[DFT (r2SCAN)] Ti2NiB3 in Pmmm: magnetic moment per atom = 0.00 μ_B/atom
[DFT (r2SCAN)] AuGa3O6 in Pmna, no. 53: magnetic moment per atom = 0.00 μ_B/atom